{"formula": "InSbTe3", "sg": "R3m", "xc": "r²SCAN+rVV10", "cell volume per atom [Å3/atom]": 32.3}